{"formula": "YInGa2O6", "sg": "Cm", "case": "+2.4% uniaxial strain along [100]", "xc": "PET-OMAD-S (machine-learned potential)", "energy relative to the unstrained cell [meV/atom]": 2.448, "uniaxial stress, positive in tension [GPa]": 2.744}
{"formula": "WMo6C7", "sg": "P-6m2", "case": "biaxially strained by +1.6% in the (11-20) plane", "xc": "MACE-MPA-0 (machine-learned potential)", "energy relative to the unstrained cell [meV/atom]": 11.88, "mean in-plane stress, positive in tension [GPa]": 11.51}
{"formula": "LiCrTiO4", "sg": "Imma", "case": "biaxially strained by +2.4% in the (010) plane", "xc": "MACE-MPA-0 (machine-learned potential)", "energy relative to the unstrained cell [meV/atom]": 7.564, "mean in-plane stress, positive in tension [GPa]": 4.684}
{"formula": "Zn5S4Se", "sg": "R3m", "case": "-2.25% [11-20] uniaxial strain, lateral dimensions fixed", "xc": "Stillinger-Weber (force field)", "energy relative to the unstrained cell [meV/atom]": 4.117, "uniaxial stress, positive in tension [GPa]": -3.076}
{"formula": "WSiC2", "sg": "P63mc", "case": "uniaxially strained by -3% along [11-20]", "xc": "CHGNet 0.3.0 (machine-learned potential)", "energy relative to the unstrained cell [meV/atom]": 5.322, "uniaxial stress, positive in tension [GPa]": -5.030}
{"formula": "MoS2", "case": "two-dimensional structure, +1.6% in-plane biaxial strain", "xc": "AM05", "energy relative to the unstrained cell [meV/atom]": 7.441, "mean in-plane stress, positive in tension [N/m]": 2.568}
{"formula": "AlAs", "case": "biaxially strained by -3% in the (001) plane", "xc": "DFT (PBE)", "energy relative to the unstrained cell [meV/atom]": 15.20, "mean in-plane stress, positive in tension [GPa]": -3.544}
{"formula": "HfSi2N4", "sg": "R3m", "case": "-3% biaxial strain in the (11-20) plane, other dimensions held", "xc": "MACE-MPA-0 (machine-learned potential)", "energy relative to the unstrained cell [meV/atom]": 20.85, "mean in-plane stress, positive in tension [GPa]": -11.47}
{"formula": "PdNiSn2", "sg": "Pmc21", "case": "+1.5% uniaxial strain along [010]", "xc": "PET-OMat-S (machine-learned potential)", "energy relative to the unstrained cell [meV/atom]": 0.577, "uniaxial stress, positive in tension [GPa]": 0.644}
{"formula": "Al2Cu", "sg": "P-3m1", "case": "biaxially strained by -2% in the (0001) plane", "xc": "PET-OMat-S (machine-learned potential)", "energy relative to the unstrained cell [meV/atom]": 5.927, "mean in-plane stress, positive in tension [GPa]": -3.039}
{"formula": "Ba2ZrTiO6", "sg": "Fm-3m", "case": "uniaxially strained by -1% along [110]", "xc": "DFT-LDA", "energy relative to the unstrained cell [meV/atom]": 1.196, "uniaxial stress, positive in tension [GPa]": -2.792}
{"formula": "Sc3InN4", "sg": "C2/m", "case": "-1% biaxial strain in the (001) plane", "xc": "SevenNet-0 (machine-learned potential)", "energy relative to the unstrained cell [meV/atom]": 2.660, "mean in-plane stress, positive in tension [GPa]": -3.648}
{"formula": "Bi2SbTe3", "sg": "P3m1", "case": "biaxially strained by +1% in the (0001) plane", "xc": "PBE+D3(BJ)", "energy relative to the unstrained cell [meV/atom]": 1.331, "mean in-plane stress, positive in tension [GPa]": 0.646}
{"formula": "GaAlO3", "sg": "R32", "case": "(11-20) biaxial strain, ε∥ = -3.6%, ε⊥ = 0", "xc": "DFT (PBEsol)", "energy relative to the unstrained cell [meV/atom]": 44.70, "mean in-plane stress, positive in tension [GPa]": -22.99}
{"formula": "LiTiWO5", "sg": "Amm2", "case": "uniaxially strained by +0.75% along [001]", "xc": "DFT (PBEsol)", "energy relative to the unstrained cell [meV/atom]": 0.149, "uniaxial stress, positive in tension [GPa]": 0.934}
{"formula": "Sr2TiSnO6", "sg": "P4mm", "case": "(001) biaxial strain, ε∥ = +2.25%, ε⊥ = 0", "xc": "DFT-LDA", "energy relative to the unstrained cell [meV/atom]": 15.62, "mean in-plane stress, positive in tension [GPa]": 8.893}
{"formula": "Fe7Pt8Ni", "sg": "Cmmm", "case": "biaxially strained by -3% in the (001) plane", "xc": "EAM (force field)", "energy relative to the unstrained cell [meV/atom]": 20.16, "mean in-plane stress, positive in tension [GPa]": -8.253}
{"formula": "PtPdSi2", "sg": "Cc", "case": "biaxially strained by +3% in the (010) plane", "xc": "MACE-MPA-0 (machine-learned potential)", "energy relative to the unstrained cell [meV/atom]": 17.04, "mean in-plane stress, positive in tension [GPa]": 5.801}
{"formula": "MgZn2O3", "sg": "I-4m2", "case": "-1.2% biaxial strain in the (001) plane", "xc": "DFT (PBEsol)", "energy relative to the unstrained cell [meV/atom]": 1.089, "mean in-plane stress, positive in tension [GPa]": -1.249}
{"formula": "W2MoO9", "sg": "Cmmm", "case": "biaxially strained by +2.4% in the (001) plane", "xc": "PET-OMat-S (machine-learned potential)", "energy relative to the unstrained cell [meV/atom]": 22.68, "mean in-plane stress, positive in tension [GPa]": 9.321}
{"formula": "PbSnP2", "sg": "R3m", "case": "+3% biaxial strain in the (0001) plane", "xc": "r2SCAN+D3(BJ)", "energy relative to the unstrained cell [meV/atom]": 15.34, "mean in-plane stress, positive in tension [GPa]": 2.558}
{"formula": "Cu5Zn", "sg": "P-3m1", "case": "biaxially strained by -1.2% in the (11-20) plane", "xc": "MACE-MPA-0 (machine-learned potential)", "energy relative to the unstrained cell [meV/atom]": 2.412, "mean in-plane stress, positive in tension [GPa]": -2.612}
{"formula": "CuAu-ordered InGaSb2", "sg": "P-4m2", "case": "biaxially strained by -1% in the (001) plane", "xc": "DFT-LDA", "energy relative to the unstrained cell [meV/atom]": 1.450, "mean in-plane stress, positive in tension [GPa]": -0.773}
{"formula": "TaWAl10", "sg": "P312", "case": "uniaxially strained by +1.2% along [11-20]", "xc": "r2SCAN meta-GGA", "energy relative to the unstrained cell [meV/atom]": 1.504, "uniaxial stress, positive in tension [GPa]": 2.521}